First-principles data

formula, symmetry, theory, nb(589 nm), refractive index along a* (λ = 589 nm), index of refraction along c at a wavelength of 589 nm
PaO(AsO4), C2/c, r2SCAN shifted to the HSE06 gap, 1.77, 1.79, 1.88